First-principles data

LuYAl6 in P4/mmm; r2SCAN; volume 19 Å³/atom
Tb3Cu3Sb4 in I-43d; r2SCAN; volume 22 Å³/atom
BiSnTe in P-3m1; r2SCAN; volume 33 Å³/atom
LaBaSbTe in P4/mmm; r2SCAN; volume 39 Å³/atom
Pt3In2Sb in C2/c; r2SCAN+rVV10; volume 20 Å³/atom
ordered In0.8Ga0.2P in I-4; HSE06; volume 25 Å³/atom
caesium orthovanadate in Pnma; HSE06; volume 24 Å³/atom
CaCoO2 in R-3m; r2SCAN; volume 11 Å³/atom
CoFe2V in F-43m; r2SCAN; volume 12 Å³/atom
LiScTi2O6 in R3; r2SCAN; volume 10 Å³/atom